First-principles data

crystal & system & theory & remark & result \\
\hline
gaseous MgCp2(OH2) & - & PBE0-D3(BJ) & - & dipole moment μ 3.86 D; energy of the highest-lying occupied molecular orbital -5.84 eV; computed E$_{gap}$ (HOMO-LUMO) 5.01 eV; zero-point vibrational energy 502.8 kJ mol⁻¹; absolute entropy at 298 K (standard state) 472 J/(mol K); strongest infrared absorption peak, harmonic wavenumber 785 cm⁻¹ \\
gaseous BMe2(SiCl3) & name: dimethyl(trichlorosilyl)borane & ωB97M-V without VV10//ωB97X-D3(BJ) & - & molecular dipole moment 2.70 D \\
pair of neutral Ca and Tl atoms in vacuum & for the lowest state found, signed by the polarity of the thallium end & scalar-relativistic r2SCAN & - & dipole moment with the atoms 2.2 Å apart -2.80 D; dipole moment with the atoms 2.4 Å apart -3.47 D; dipole moment with the atoms 2.6 Å apart -4.04 D; dipole moment with the atoms 2.8 Å apart -1.55 D \\
gaseous IrOBr & name: bromooxoiridium & ωB97M-V without VV10//ωB97X-D3(BJ) & - & molecular dipole moment 1.25 D \\
pair of neutral He and I atoms in vacuum & for the lowest state found, signed by the polarity of the iodine end & scalar-relativistic r2SCAN & - & dipole moment with the atoms 0.1 Å apart 1.33 D; dipole moment with the atoms 0.125 Å apart 1.42 D; dipole moment with the atoms 0.15 Å apart 1.41 D; dipole moment with the atoms 0.2 Å apart 1.69 D; dipole moment with the atoms 0.25 Å apart 0.43 D; dipole moment with the atoms 0.3 Å apart 0.28 D \\
gaseous PtH2Cl2(CO) & - & ωB97X-D3(BJ) & a species has a lower, rearranged form & molecular dipole moment 2.16 D \\
pair of neutral Ar and Au atoms in vacuum & for the lowest state found, signed by the polarity of the gold end & scalar-relativistic r2SCAN & - & dipole moment with the atoms 0.7 Å apart -1.36 D; dipole moment with the atoms 0.8 Å apart -0.42 D; dipole moment with the atoms 0.9 Å apart -0.12 D; dipole moment with the atoms 1 Å apart -0.26 D; dipole moment with the atoms 1.1 Å apart -0.60 D; dipole moment with the atoms 1.2 Å apart -1.02 D \\
an isolated pair of neutral Ga and Ag atoms & lowest electronic state found, positive if the Ag end is positive & scalar-relativistic r2SCAN & - & dipole moment with the atoms 0.3 Å apart -2.08 D; dipole moment with the atoms 0.35 Å apart -0.41 D; dipole moment with the atoms 0.4 Å apart 0.88 D; dipole moment with the atoms 0.45 Å apart 2.86 D; dipole moment with the atoms 0.5 Å apart -1.79 D; dipole moment with the atoms 0.6 Å apart -1.95 D \\
gaseous InMe2F & name: fluorodimethylindium & ωB97M-V without VV10//ωB97X-D3(BJ) & - & molecular dipole moment 3.72 D \\
gaseous W(NH2NH)F5 & - & ωB97X-D3(BJ) & - & molecular dipole moment 6.74 D \\
gaseous V(OEt)4 & - & PBE0-D3(BJ) & - & dipole moment μ 1.73 D; energy of the highest-lying occupied molecular orbital -6.09 eV; computed E$_{gap}$ (HOMO-LUMO) 4.52 eV; zero-point vibrational energy 739.6 kJ mol⁻¹; absolute entropy at 298 K (standard state) 600 J/(mol K); strongest infrared absorption peak, harmonic wavenumber 1096 cm⁻¹ \\
gaseous [Sr(NEtMe)2]2 & - & PBE0-D3(BJ) & - & dipole moment μ 9.09 D; energy of the highest-lying occupied molecular orbital -4.05 eV; computed E$_{gap}$ (HOMO-LUMO) 2.76 eV; zero-point vibrational energy 1137.7 kJ mol⁻¹; absolute entropy at 298 K (standard state) 773 J/(mol K); strongest infrared absorption peak, harmonic wavenumber 2858 cm⁻¹ \\